formula  system  theory  energy of mixing from GeS and GeTe as such sheets [meV/atom]
ordered GeTe0.75S0.25  isolated sheet  PBE  14.79
ordered GeTe0.5S0.5  isolated sheet  MACE-MPA-0 (machine-learned potential)  17.06